Simulation summary

Compound & Symmetry & Case & Method & Result \\
\hline
BaBi2O4 & C2/m, No. 12 & +1.2% biaxial strain in the (100) plane & r²SCAN+D3(BJ) & maximum first-shell Ba–neighbour separation r_max 2.986 Å; strain along the (100) plane normal -0.631 % \\
Ba2MgIn3 & Cm, No. 8 & at 2 GPa & r2SCAN & maximum first-shell Ba–neighbour separation r_max 4.375 Å; change in cell volume -5.538 % \\
Ba2HgO2Br2 & C2/m, No. 12 & +2.4% uniaxial strain along [001] & r2SCAN & maximum first-shell Ba–neighbour separation r_max 2.654 Å; average strain perpendicular to the loading direction -0.595 % \\
ordered BaTeSe0.5S0.5 & P1, No. 1 & +1.2% biaxial strain in the (001) plane & HSE06 & maximum first-shell Ba–neighbour separation r_max 3.653 Å; strain along the (001) plane normal -1.161 % \\